Calculated properties

Within r2SCAN, of the electrons alone, at long wavelengths, monoclinic BeThB2O6 [P21, #4] is found to have a refractive index of 1.993 and a linear birefringence of 0.029.
Within DFT (r2SCAN), hexagonal Tl2Si4O9 [P63/m, #176] is found to have a D_calc of 5.89 g/cc, an E_hull (compound itself excluded from the hull) of 43 meV/atom and a cohesive energy of 5.79 eV atom⁻¹.
orthorhombic LaRhC2 [Amm2, #38] was studied in DFT (PBEsol), where its logarithmic average phonon frequency ω_log equals 25.7 meV and its twice the first moment of the Eliashberg function α²F(ω) equals 368 meV².
Within DFT (r2SCAN), USc2C3 [Immm] is found to have a D_calc of 7.32 g/cc, an E_hull (compound itself excluded from the hull) of -49 meV/atom, a cohesive energy of 6.64 eV atom⁻¹ and an electronic density of states at the Fermi level N(E_F) of 0.10 per eV per atom.
orthorhombic Cs2BiH [Cmcm, #63] was studied in G0W0 with spin-orbit coupling, where its calculated energy gap equals 1.31 eV.
CrOBr [Pmmn] (transition: Curie) was studied in r2SCAN+rVV10 fit to orders, where its Weiss constant from a fit to ordered spin states equals 97 K.
Within hybrid DFT (HSE06), AgTaSe2 [P63mc] is found to have a calculated energy gap of 0.00 eV.
Within r2SCAN+rVV10, ZnB2Se4 [I-4] is found to have a lightest principal electron mass of 0.27 mₑ, a largest principal value of the conduction-band effective mass tensor of 0.39 mₑ, a conduction-band density of states effective mass of 0.46 mₑ, an interband spacing to the next-higher band at the electron band edge of 0.48 eV, a minimum energy separation to the next conduction band for states near the CBM of 0.10 eV and a lowest hole effective mass in any crystal direction of 0.80 mₑ.
orthorhombic Ta2Ni3S8 [Pbam, #55] was studied in DFT (r2SCAN), where its maximum eigenvalue of the hole effective-mass tensor equals 3.01 mₑ, its splitting between the top two valence bands at the VBM equals 0.00 eV, its minimum energy separation to the next conduction band for states near the CBM equals 0.00 eV, its smallest separation ΔE_min to the next band for near-edge hole states equals 0.00 eV, its abs(E_c↑ − E_c↓) equals 0.00 eV and its energy separation between the VBM and the opposite-spin valence band edge equals 0.00 eV.
TlCuSe [Pnma] was studied in hybrid DFT (HSE06), where its calculated direct band gap equals 1.02 eV and its D_calc equals 7.97 g/cc.
Within DFT (PBEsol), tetragonal LaOsH8 [I-4m2, #119] is found to have a D_calc of 7.54 g/cc and an electronic density of states at the Fermi level N(E_F) of 0.09 per eV per atom.
Within r2SCAN+rVV10, monoclinic NaLi3I4 [P21, #4] is found to have a D_calc of 3.32 g/cc and a cohesive energy of 2.84 eV atom⁻¹.
rhombohedral LuBr3 [R-3, #148] was studied in optB86b-vdW, where its magnetic moment per atom equals 0.00 μ_B/atom.
Na2TiSe2S [C2/c] was studied in hybrid DFT (HSE06), where its calculated direct band gap equals 1.76 eV.
Sb2S2BrCl [Pmn21] was studied in HSE06+D3, where its calculated direct band gap equals 2.55 eV, its D_calc equals 4.76 g/cc and its E_hull (compound itself excluded from the hull) equals 2 meV/atom.
Within r2SCAN+rVV10, ternary skutterudite Rh2Ge3Se3 [R-3, #148] is found to have a ΔE_f of -0.56 eV atom⁻¹.
Si2O3F2 [Cc] was studied in r2SCAN+rVV10, where its D_calc equals 2.49 g/cc and its cohesive energy equals 6.02 eV atom⁻¹.
monoclinic GaSe [C2/m, #12] was studied in r2SCAN+rVV10, where its maximum eigenvalue of the hole effective-mass tensor equals 1.22 mₑ, its splitting between the top two valence bands at the VBM equals 0.44 eV, its minimum energy separation to the next conduction band for states near the CBM equals 0.43 eV, its smallest separation ΔE_min to the next band for near-edge hole states equals 0.27 eV and its hole effective mass averaged in the layer plane equals 1.13 mₑ. Experiment gives GaSe (phase not stated) a hole mass of 0.5 m_e (density-of-states, approximate value, p-type, Hall constant).
Within DFT (r2SCAN), LuTa2B6 [P6/mmm] is found to have a ΔE_f of -0.81 eV atom⁻¹.
Within r2SCAN+U, tetragonal Li2GaVO4 [I-4m2, #119] (remark: the magnetic order is undecided) is found to have a maximum atomic magnetic moment μ_max of 1.53 Bohr magnetons and a magnetisation μ_0M of 0.00 T.
Within PBEsol with the coupling to phonons, cubic La3Sn [Pm-3m, #221] is found to have a Sommerfeld constant γ of 30.62 mJ/(mol K²).
BiO(HCO2) [P21/m] was studied in r2SCAN+D4, where its magnetic moment per atom equals 0.00 μ_B/atom.
Hf7O10F8 [Pc] was studied in hybrid DFT (HSE06), where its electronic part of the relative permittivity (ε_el) equals 3.10.
hexagonal Zr5Pb3Ge [P63/mcm, #193] was studied in DFT (PBEsol), where its direction-averaged CLTE (PBEsol, full QHA, T = 300 K) equals 10.3 ppm/°C and its proportion of the expansion from γ > 0 modes offset by γ < 0 modes at room temperature in PBEsol equals 0.0 %.